First-principles data

With MACE-MPA-0 (machine-learned potential), we obtain for TaBiBa2Se6 (space group Fm-3m, cubic) a formation energy of -1.02 eV/atom.